First-principles data

## amorphous Ge21Te79
r2SCAN with HSE06's shift results
remark: a learned potential made the glass
real part of the refractive index at 1550 nm: 4.275